First-principles data

trigonal AlCuNi (#156) by DFT (PBE) → near-Fermi-level density of states (DOS, window half-width ≈ 0.2 eV) 0.533 states/eV per atom, average Fermi velocity 4.898 10⁵ m/s